First-principles data

Calculations on NaCuV2O6 (R3) with r2SCAN meta-GGA yield a calculated bandgap of 0.9 eV.

Calculations on LuAc2ScO6 (P21/c) with HSE06 hybrid DFT yield a calculated bandgap of 6.1 eV.

With HSE06 hybrid DFT, we obtain for K2PdH6 (Fm-3m) a calculated bandgap of 4.4 eV.

In the lab, ZnGa2Se4 (I-4) shows a band gap of 2.2 eV (defect chalcopyrite, 298 K, approximate). With DD-r²SCANH with spin-orbit coupling, we obtain for defect chalcopyrite ZnGa2Se4 (I-4) a calculated bandgap of 2.8 eV.

Calculations on Rb2LuYO4 (P2/m) with HSE06 hybrid DFT yield a calculated bandgap of 5.0 eV.

Experiment gives ZnIn2S4 (R3m) a band gap of 2.86 eV (300 K, direct, allowed, optical). Calculations on 3R-ZnIn2S4 with HSE06 hybrid DFT yield a calculated bandgap of 1.1 eV.

With HSE06 hybrid DFT, we obtain for LiBF4 (I41/a) a calculated bandgap of 11.0 eV.

Calculations on ZrBe2C2 (P-3m1) with HSE06 hybrid DFT yield a calculated bandgap of 0.0 eV.

With r²SCAN+rVV10, we obtain for HgAuTeI (Pbcm) a calculated bandgap of 1.5 eV.

Calculations on SrB8O7N4 (C2) with r2SCAN meta-GGA yield a calculated bandgap of 4.7 eV.

As measured, K2Cr3As3 (P-6m2) has a band gap of 0 eV (a metal, no gap). Calculations on K2Cr3As3 (Pm) with r2SCAN meta-GGA yield a calculated bandgap of 0.0 eV.

Calculations on CoVO4 (P2/c) with r²SCAN+U+rVV10 yield a calculated bandgap of 0.7 eV.